DFT results

| crystal | symmetry | theory | formation energy from the elements [eV atom⁻¹] |
|---|---|---|---|
| In3GaP3Sb | Pm | PET-MAD-S 1.6 (machine-learned potential) | -0.3 |
| CaNiZnSi2 | I-4m2 | r2SCAN | -0.5 |